{"formula": "wurtzite AlN with B on 4.17% of the cation sites", "case": "(0001) film at 0% biaxial strain, one quasi-random Al46B2N48 cell, uniform polarization reversal through the layered hexagonal structure", "xc": "r2SCAN meta-GGA", "remark": "the same calculation in r2SCAN+rVV10 missed its lab check; real films switch at far lower fields", "theoretical intrinsic coercivity from the steepest slope of the polarization-reversal path, forward [MV/cm]": 37.5, "intrinsic E_c from the steepest slope of the path (backward) [MV/cm]": 37.5}
{"formula": "Sc,Nb-codoped polar orthorhombic HfO2 (Pca2₁) with 6.25% Sc and 6.25% Nb on the cation sites", "case": "unstressed, one Hf28Sc2Nb2O64 SQS, uniform polarization inversion, polar → tetragonal → reversed polar", "xc": "DFT (PBEsol)", "remark": "the same calculation in r2SCAN+rVV10 missed its lab check; real films switch at far lower fields", "theoretical intrinsic coercivity from the steepest slope of the polarization-reversal path, forward [MV/cm]": 17.9, "intrinsic E_c from the steepest slope of the path (backward) [MV/cm]": 18.1}
{"formula": "w-GaN:B with B at 4.17% of cation sites", "case": "ε = -2% (biaxial), (0001) film, Ga46B2N48 SQS supercell, collective wurtzite-to-wurtzite inversion via the layered-hexagonal geometry", "xc": "r2SCAN+rVV10", "remark": "this method missed its lab check; real films switch at far lower fields", "theoretical intrinsic coercivity from the steepest slope of the polarization-reversal path, forward [MV/cm]": 49.4, "intrinsic E_c from the steepest slope of the path (backward) [MV/cm]": 49.5}
{"formula": "polar orthorhombic (Pca21) HfO2 with Gd on 6.25% of the cation sites and Nb on 6.25% of the cation sites", "case": "stress-free, one quasi-random Hf28Gd2Nb2O64 cell, uniform polarization reversal through the tetragonal structure", "xc": "r2SCAN+rVV10", "remark": "this method missed its lab check; probably an upper bound; real films switch at far lower fields", "theoretical intrinsic coercivity from the steepest slope of the polarization-reversal path, forward [MV/cm]": 14.3, "intrinsic E_c from the steepest slope of the path (backward) [MV/cm]": 15.6}
{"formula": "Pca2₁ Hf0.5Zr0.5O2 with 3.12% Mg on cation sites, compensated by vacancies on 1.56% of O sites", "case": "biaxially strained (-1%) (111) film, single Zr16Hf15MgO63 SQS, coherent polarization reversal through the tetragonal structure", "xc": "r2SCAN meta-GGA", "remark": "the same calculation in r2SCAN+rVV10 missed its lab check; real films switch at far lower fields", "theoretical intrinsic coercivity from the steepest slope of the polarization-reversal path, forward [MV/cm]": 10.9, "intrinsic E_c from the steepest slope of the path (backward) [MV/cm]": 10.0}
{"formula": "polar orthorhombic (Pca21) ZrO2 with Mg on 3.12% of the cation sites and compensating vacancies on 1.56% of the O sites", "case": "(001) film at -1% biaxial strain, one quasi-random Zr31MgO63 cell, uniform polarization reversal through the tetragonal structure", "xc": "r2SCAN+rVV10", "remark": "this method missed its lab check; real films switch at far lower fields", "theoretical intrinsic coercivity from the steepest slope of the polarization-reversal path, forward [MV/cm]": 8.8, "intrinsic E_c from the steepest slope of the path (backward) [MV/cm]": 7.2}
{"formula": "w-AlN:Gd with Gd at 16.7% of cation sites", "case": "ε = +2% (biaxial), (0001) film, Al40Gd8N48 SQS supercell, collective wurtzite-to-wurtzite inversion via the layered-hexagonal geometry", "xc": "DFT (PBEsol)", "remark": "the same calculation in r2SCAN+rVV10 missed its lab check; real films switch at far lower fields", "theoretical intrinsic coercivity from the steepest slope of the polarization-reversal path, forward [MV/cm]": 24.1, "intrinsic E_c from the steepest slope of the path (backward) [MV/cm]": 23.7}
{"formula": "wurtzite GaN with Sc on 41.7% of the cation sites", "case": "(0001) film at 0% biaxial strain, one quasi-random Ga28Sc20N48 cell, uniform polarization reversal through the layered hexagonal structure", "xc": "DFT-LDA", "remark": "the same calculation in r2SCAN+rVV10 missed its lab check; real films switch at far lower fields", "theoretical intrinsic coercivity from the steepest slope of the polarization-reversal path, forward [MV/cm]": 20.2, "intrinsic E_c from the steepest slope of the path (backward) [MV/cm]": 20.2}